Calculated properties

* zinc-blende InP (F-43m), In on P's site, charge -1, spin 1/2, about Cs symmetry, nucleus: In with 4 P at 2.55 to 2.56 Å, 6.51 Å from the atom with the most spin, mean of 2 alike: HSE06 (remark: the isotropic part lacks core polarization) principal ¹¹⁵In hyperfine value (smallest in size) 63.6 MHz, principal ¹¹⁵In hyperfine value (middle in size) 65.0 MHz, principal ¹¹⁵In hyperfine value (largest in size) 84.8 MHz
* bixbyite indium oxide, cadmium incorporated on the indium sublattice (CdIn), charge +1, spin 1, on the In site with 6 O at a mean 2.19 Å, about C2 symmetry, nucleus: In with 6 O at 2.13 to 2.19 Å, 2.19 Å from the atom with the most spin, mean of 2 alike: HSE06 (remark: a lower, rearranged state exists; the isotropic part lacks core polarization) principal ¹¹⁵In hyperfine value (smallest in size) -70.0 MHz, principal ¹¹⁵In hyperfine value (middle in size) -70.5 MHz, principal ¹¹⁵In hyperfine value (largest in size) -74.4 MHz